LaTiF<sub>7</sub> (P2<sub>1</sub>/c, monoclinic) | r2SCAN | electron Frohlich coupling 21.9 | hole Frohlich coupling 21.6 | mean longitudinal polar phonon 54 meV
Sr<sub>3</sub>Al<sub>2</sub>As<sub>4</sub> (C2/c, monoclinic), 600 K | r2SCAN+rVV10 | lattice thermal conductivity (a) 1.1 W/(m K) | lattice thermal conductivity (b) 1.2 W/(m K) | lattice thermal conductivity (c) 0.92 W/(m K)